Computed values

compound & space group & system & theory & result \\
\hline
Ca$_2$ScFe$_3$O$_8$ & No. 8 & - & PBEsol+DMFT & long-time d-shell moment in the paramagnet (maximum over sites) 4.719 Bohr magnetons; max. instantaneous d moment 4.745 Bohr magnetons \\
VPt$_3$ & No. 59 & - & PBEsol+DMFT & long-time d-shell moment in the paramagnet (maximum over sites) 0.330 Bohr magnetons; max. instantaneous d moment 1.904 Bohr magnetons; QP mass enhancement 1.168 \\
FePd5 & P4/mmm & - & PBEsol+DMFT & long-time d-shell moment in the paramagnet (maximum over sites) 2.924 Bohr magnetons; max. instantaneous d moment 3.061 Bohr magnetons \\
Ni4BiSn2Sb & I4/mmm & - & PBEsol+DMFT & long-time d-shell moment in the paramagnet (maximum over sites) 0.064 Bohr magnetons; max. instantaneous d moment 0.959 Bohr magnetons; QP mass enhancement 1.229 \\
Co$_6$Ag & No. 12 & using the Co$_6$Cu cell parameters & PBEsol+DMFT & long-time d-shell moment in the paramagnet (maximum over sites) 0.838 Bohr magnetons; max. instantaneous d moment 1.619 Bohr magnetons; QP mass enhancement 2.238 \\
La$_3$Rh$_2$CdGa$_2$ & No. 38 & using the La$_3$Rh$_2$InGa$_2$ cell parameters & PBEsol+DMFT & long-time d-shell moment in the paramagnet (maximum over sites) 0.019 Bohr magnetons; max. instantaneous d moment 1.178 Bohr magnetons; QP mass enhancement 1.029 \\
Ti2TaV3C4 & P-3m1 & at 8 GPa & PBEsol+DMFT & long-time d-shell moment in the paramagnet (maximum over sites) 0.510 Bohr magnetons; max. instantaneous d moment 1.840 Bohr magnetons; QP mass enhancement 1.455 \\
BaSrRu2O6 & Imm2 & +1.5% uniaxial strain along [001] & PBEsol+DMFT & long-time d-shell moment in the paramagnet (maximum over sites) 1.166 Bohr magnetons; max. instantaneous d moment 1.834 Bohr magnetons; QP mass enhancement 2.441 \\
TiB & No. 62 & -1.2% biaxial strain parallel to (010) & PBEsol+DMFT & long-time d-shell moment in the paramagnet (maximum over sites) 0.070 Bohr magnetons; max. instantaneous d moment 1.577 Bohr magnetons; QP mass enhancement 1.143 \\
YRu$_2$GeSi & No. 107 & - & PBEsol+DMFT & long-time d-shell moment in the paramagnet (maximum over sites) 0.065 Bohr magnetons; max. instantaneous d moment 1.435 Bohr magnetons; QP mass enhancement 1.087 \\
LiAgCu$_4$Ga$_2$S$_8$ & No. 38 & under an applied pressure of 15 GPa & PBEsol+DMFT & long-time d-shell moment in the paramagnet (maximum over sites) 0.034 Bohr magnetons; max. instantaneous d moment 0.485 Bohr magnetons; QP mass enhancement 1.019 \\
Sm$_2$CrMoO$_8$ & No. 119 & uniaxial strain ∥ [001]: +1.5% & PBEsol+DMFT & long-time d-shell moment in the paramagnet (maximum over sites) 1.734 Bohr magnetons; max. instantaneous d moment 2.178 Bohr magnetons \\
Ti$_3$WRu$_3$Co & No. 99 & - & PBEsol+DMFT & long-time d-shell moment in the paramagnet (maximum over sites) 1.060 Bohr magnetons; max. instantaneous d moment 1.664 Bohr magnetons \\
RhAlCu$_2$ & No. 25 & - & PBEsol+DMFT & long-time d-shell moment in the paramagnet (maximum over sites) 0.079 Bohr magnetons; max. instantaneous d moment 1.201 Bohr magnetons; QP mass enhancement 1.081 \\
Co3CuAl3 & R3m & - & PBEsol+DMFT & long-time d-shell moment in the paramagnet (maximum over sites) 1.049 Bohr magnetons; max. instantaneous d moment 1.679 Bohr magnetons; QP mass enhancement 2.327 \\
Fe$_4$Co & No. 12 & - & PBEsol+DMFT & long-time d-shell moment in the paramagnet (maximum over sites) 1.821 Bohr magnetons; max. instantaneous d moment 2.365 Bohr magnetons \\